First-principles data

Li2BeSi3 (space group I-42d) by r2SCAN → net magnetization 0.0 μB/atom
Rh2As (space group P4/nmm, No. 129) by r2SCAN → net magnetization 0.0 μB/atom
B (space group Pnnm) by r2SCAN → net magnetization 0.0 μB/atom
Co3GaC (space group Pm-3m, No. 221) by r2SCAN → net magnetization 0.6 μB/atom
La2PNSe4 (space group P2_1/c, No. 14) by r2SCAN+rVV10 → net magnetization 0.0 μB/atom
BC3N (space group R-3m, No. 166) by r2SCAN → net magnetization 0.0 μB/atom
ZrSn2O6 (space group P-31m, No. 162) by r2SCAN → net magnetization 0.0 μB/atom
MnInF5 (space group Pbam) by r2SCAN+U → net magnetization 0.0 μB/atom